First-principles data

Ca-Mg-Pd compound Ca$_{2}$Mg$_{2}$Pd$_{15}$ (space group #166)
functional: r2SCAN
shortest Pd–Pd bond length: 2.63 Å
Mg–Pd nearest-neighbor distance: 2.76 Å
Ca–Pd nearest-neighbor distance: 3.18 Å